With r2SCAN+rVV10, we obtain for the etch step (*Si)(*SiH)2SiH + HBr(g) → (*Si)(*SiH)2SiBr + H2(g) (HBr replacing H) on Si(110), with one H on each top Si atom (1.25 nm² cell) an outward dipole moment of the cell at the TS relative to the unreacted surface of -0.45 e Å, a TS Hirshfeld charge (reacting Si atom) of 0.14 e, a TS Hirshfeld charge (reacting Br atom) of -0.22 e and a dipole moment change Δμz per cell (z pointing out of the surface, after minus before the step, any volatile product removed) of -0.12 e Å.